Calculated properties

Ba2ZrTiN4 (I-4), on the lattice of Ba2HfZrN4 by r2SCAN -> softest optical mode frequency at q = 0 (negative if unstable) 78.32 cm⁻¹, ⟨ε∞⟩ 6.491, long-wavelength refractive index n∞ averaged over polarisation directions 2.548, optical birefringence (extraordinary minus ordinary) -0.103
GaInZn2Ag4 (Cmmm), +0.75% axial strain in the [001] direction by PBEsol -> softest optical mode frequency at q = 0 (negative if unstable) 16.94 cm⁻¹
Hg4Se3Te (Cm) by r2SCAN -> softest optical mode frequency at q = 0 (negative if unstable) 13.47 cm⁻¹
Co7Rh (Fm-3m) by PET-OMat-S (machine-learned potential) -> softest optical mode frequency at q = 0 (negative if unstable) 96.15 cm⁻¹
SnBaTeO6 (P-6c2), keeping the BaGeTeO6 lattice by PBEsol -> softest optical mode frequency at q = 0 (negative if unstable) 58.70 cm⁻¹, ⟨ε∞⟩ 3.491, long-wavelength refractive index n∞ averaged over polarisation directions 1.868, optical birefringence (extraordinary minus ordinary) -0.080
3R graphite (carbon), +2% axial strain in the [11-20] direction by r2SCAN+rVV10 -> softest optical mode frequency at q = 0 (negative if unstable) 880.9 cm⁻¹
Sr4Sb2O (I4mm), +2% axial strain in the [001] direction by PBEsol -> softest optical mode frequency at q = 0 (negative if unstable) 65.53 cm⁻¹
Pd4Nb (I4/m), (001) in-plane biaxial strain of -1.5% by PBEsol -> softest optical mode frequency at q = 0 (negative if unstable) 141.9 cm⁻¹
RhKSe2 (R3m), (0001) in-plane biaxial strain of +1.5% by HSE12 -> softest optical mode frequency at q = 0 (negative if unstable) 97.04 cm⁻¹
GdTeSe2O (P4/nmm) by PBEsol -> softest optical mode frequency at q = 0 (negative if unstable) 35.49 cm⁻¹
TiB3N4 (Pm) by PBEsol -> softest optical mode frequency at q = 0 (negative if unstable) 201.4 cm⁻¹
In4CdP4Se (R3m) by PET-OMat-S (machine-learned potential) -> softest optical mode frequency at q = 0 (negative if unstable) 32.41 cm⁻¹
Li3BiSe3S (Cm) by r2SCAN -> softest optical mode frequency at q = 0 (negative if unstable) 54.80 cm⁻¹
CuGeSbTe (R3m), under +3.6% shear between [0001] and [11-20] by PBEsol -> softest optical mode frequency at q = 0 (negative if unstable) 38.32 cm⁻¹
Cu2GeS3 (Imm2), +2.4% uniaxial strain along [001] by PBEsol -> softest optical mode frequency at q = 0 (negative if unstable) 69.53 cm⁻¹
Ga4CdSb4Te (R3m) by PBEsol -> softest optical mode frequency at q = 0 (negative if unstable) 26.82 cm⁻¹, lattice thermal conductivity at room temperature, averaged over x, y and z 7.804 W/mK, phonon thermal conductivity perpendicular to the c-axis at room temperature 9.230 W/mK, isotopically pure lattice thermal conductivity κ_pure at room temperature, averaged over x, y and z 7.954 W/mK
Zn2BeCdS4 (P3m1), keeping the MgBeZn2S4 lattice by PBEsol -> softest optical mode frequency at q = 0 (negative if unstable) 40.13 cm⁻¹
Zn2AgSc (Fm-3m) by PBEsol -> softest optical mode frequency at q = 0 (negative if unstable) 136.1 cm⁻¹
Zr2Fe2Al (Immm), -1.5% uniaxial strain along [100] by PBEsol -> softest optical mode frequency at q = 0 (negative if unstable) 138.4 cm⁻¹
La2AsN (P4/mmm) by r2SCAN -> softest optical mode frequency at q = 0 (negative if unstable) -213.3 cm⁻¹
AgAu2Cu2 (C2/c), (001) in-plane biaxial strain of +0.75% by PBEsol -> softest optical mode frequency at q = 0 (negative if unstable) 39.10 cm⁻¹
rubidium hexafluorotantalate (RbTaF6) (Fm-3m) by r2SCAN -> softest optical mode frequency at q = 0 (negative if unstable) 16.24 cm⁻¹, ⟨ε∞⟩ 1.656, long-wavelength refractive index n∞ averaged over polarisation directions 1.287, optical birefringence (extraordinary minus ordinary) 0.000
Ru3CN2 (Amm2) by HSE06 -> softest optical mode frequency at q = 0 (negative if unstable) -141.8 cm⁻¹
PoGa2S4 (I4/m), (001) in-plane biaxial strain of +3.6% by PBEsol -> softest optical mode frequency at q = 0 (negative if unstable) 90.25 cm⁻¹, ⟨ε∞⟩ 7.267, long-wavelength refractive index n∞ averaged over polarisation directions 2.696, optical birefringence (extraordinary minus ordinary) -0.392
ZnZr3 (Pm-3n) by PET-OMAD-S (machine-learned potential) -> softest optical mode frequency at q = 0 (negative if unstable) 93.73 cm⁻¹
Cu2Mg2Ca3As4 (P-3m1) by r2SCAN -> softest optical mode frequency at q = 0 (negative if unstable) 62.19 cm⁻¹
WHfNa2O6 (R-3) by r2SCAN+D3(BJ) -> softest optical mode frequency at q = 0 (negative if unstable) -26.81 cm⁻¹, ⟨ε∞⟩ 4.730, long-wavelength refractive index n∞ averaged over polarisation directions 2.175, optical birefringence (extraordinary minus ordinary) 0.019
CoBiS (Pmn21) by HSEsol -> softest optical mode frequency at q = 0 (negative if unstable) 93.79 cm⁻¹
NbLi2SbO6 (R-3) by r2SCAN -> softest optical mode frequency at q = 0 (negative if unstable) 118.5 cm⁻¹
RhTa (P4/nmm) by PBEsol -> softest optical mode frequency at q = 0 (negative if unstable) 119.8 cm⁻¹
Ti2SiC (P4/mmm) by PBEsol -> softest optical mode frequency at q = 0 (negative if unstable) 61.76 cm⁻¹
HgLi2I4 (P-42m) by LDA -> softest optical mode frequency at q = 0 (negative if unstable) 31.51 cm⁻¹